Computed values

Compound & Case & Method & Remark & Result \\
\hline
SiH$_3$N(CH$_3$)$_2$ adsorbed on an IrSi(011) slab (axes b < a < c), Si-terminated and precovered with 5.1 F per nm² & 1.57 nm² cell & RPBE//rev-vdW-DF2 & the same calculation in rev-vdW-DF2 missed its lab check on clean surfaces; it may split as it lands & E$_{ads}$ (negative if bound) -0.21 eV \\
PCl$_3$ on clean monoclinic HfO$_2$($\bar{1}$11) & coverage 0.76 per nm², intact & RPBE-D3//r2SCAN+rVV10 & not checked against measurements; at best metastable, as a reacted form is lower in r2SCAN+rVV10 & adsorption energy E$_{ads}$ (negative = exothermic) -0.64 eV \\
CH$_3$ adsorbed on Ni-terminated δ-Ni$_2$Si(100) (axes b < a < c) precovered with 5.7 CO per nm² & 1.05 nm² cell & optB88-vdW//rev-vdW-DF2 & the same calculation in rev-vdW-DF2 missed its lab check on clean surfaces & E$_{ads}$ (negative if bound) -2.04 eV; adsorption energy relative to that on the clean surface (positive = destabilized) 0.07 eV \\
RuCp2 adsorbed on hydroxylated α-Al2O3(0001), with 5.1 terminal OH and 5.1 bridging OH per nm² & coverage 0.73 per nm², intact & HSE06-D3//r2SCAN+rVV10 & not checked against measurements; a bond of the surface opens & adsorption energy E$_{ads}$ (negative = exothermic) -1.02 eV \\
MoO$_2$Cl$_2$/fluorinated anatase-TiO$_2$(001), 4.7 nm⁻² terminal F & coverage 0.78 per nm², intact & rev-vdW-DF2//r2SCAN+rVV10 & not checked against measurements; the real surface's reconstruction is left out & adsorption energy E$_{ads}$ (negative = exothermic) -1.05 eV \\
AlI adsorbed on the Al-terminated Ni$_2$Al$_3$(10$\bar{1}$1) surface & - & optB88-vdW//rev-vdW-DF2 & the same calculation in rev-vdW-DF2 missed its lab check & E$_{ads}$ (negative if bound) -2.31 eV; energy of formation from Al(s), HI(g) and H$_2$(g) -1.99 eV \\
(CH3)2NNH2 adsorbed on Mo(110) precovered with 1.1 PhMe per nm² & 1.75 nm² cell & RPBE//rev-vdW-DF2 & the same calculation in rev-vdW-DF2 missed its lab check on clean surfaces & E$_{ads}$ (negative if bound) -0.37 eV \\
Si2Cl6 adsorbed on Si-terminated NbSi2(10-12) precovered with 6.5 CH3 per nm² & 1.53 nm² cell & r2SCAN+rVV10//rev-vdW-DF2 & the same calculation in rev-vdW-DF2 missed its lab check on clean surfaces; the surface itself rearranges; may include a further rebuilding of the surface & E$_{ads}$ (negative if bound) -0.52 eV; adsorption energy relative to that on the clean surface (positive = destabilized) 0.02 eV \\
BCl3 adsorbed on hydroxylated monoclinic ZrO2(-111), with 2.3 terminal OH, 2.3 bridging OH and 2.3 H2O per nm² & coverage 0.75 per nm², intact & rev-vdW-DF2//r2SCAN+rVV10 & not checked against measurements; a bond of the surface opens & adsorption energy E$_{ads}$ (negative = exothermic) -1.89 eV \\
MoCl$_4$ adsorbed on the Si-terminated (112) surface of tetragonal MoSi$_2$ precovered with Si at 16.9 nm⁻² & 1.24 nm² cell & optB88-vdW//rev-vdW-DF2 & the same calculation in rev-vdW-DF2 missed its lab check on clean surfaces; the surface itself rearranges; the layer rearranges into a lower form than its reference; the layer has a lower arrangement that the search missed & E$_{ads}$ (negative if bound) -2.91 eV \\
Cl/Mo$_3$Si(110) (adatom, Si-terminated surface, preadsorbed N at 11.8 nm⁻²) & 1.35 nm² cell & optB88-vdW//rev-vdW-DF2 & the same calculation in rev-vdW-DF2 missed its lab check on clean surfaces; the surface itself rearranges; the layer rearranges into a higher form than its reference, and a lower one may exist; the layer has a lower arrangement that the search missed; may include a further rebuilding of the surface & E$_{ads}$ (negative if bound) -4.46 eV; adsorption energy relative to that on the clean surface (positive = destabilized) -1.15 eV \\
SiH$_3$CH$_3$ on Si-terminated NiSi$_2$(111) with a preadsorbed CO density of 7.8 × 10¹⁴ cm⁻² & 1.15 nm² cell & RPBE//rev-vdW-DF2 & the same calculation in rev-vdW-DF2 missed its lab check on clean surfaces; an adsorbed state may be short-lived; the layer has a lower arrangement that the search missed; the layer is metastable & E$_{ads}$ (negative if bound) 0.37 eV; adsorption energy relative to that on the clean surface (positive = destabilized) 0.23 eV \\
NH$_3$ on Ru(10$\bar{1}$5) at an initial Cp coverage of 1.8 nm⁻² & 1.69 nm² cell & rev-vdW-DF2 & this method missed its lab check on clean surfaces & E$_{ads}$ (negative if bound) -1.05 eV \\
AlI* on Al/Cu-terminated η2-CuAl(001), Miller indices in the b < c < a setting & - & rev-vdW-DF2 & this method missed its lab check & E$_{ads}$ (negative if bound) -2.11 eV; energy of formation from Al(s), HI(g) and H$_2$(g) -1.61 eV \\
Al(CH3CH(CH2)CH3)3 adsorbed on Al/Ni-terminated NiAl(110) precovered with 1.2 acac per nm² & 1.64 nm² cell, acac: acetylacetonate & RPBE//rev-vdW-DF2 & the same calculation in rev-vdW-DF2 missed its lab check on clean surfaces & E$_{ads}$ (negative if bound) 1.72 eV \\
Ti(N(CH3)2)2Cl2 adsorbed on Al-terminated γ-TiAl(110) precovered with 5.8 C2H5 per nm² & 1.37 nm² cell & optB88-vdW//rev-vdW-DF2 & the same calculation in rev-vdW-DF2 missed its lab check on clean surfaces; the surface itself rearranges; may include a further rebuilding of the surface & E$_{ads}$ (negative if bound) -0.81 eV \\